Simulation summary

## Ag5Al2 [I4/mmm]
r2SCAN results
calculated energy band gap: 0.0 eV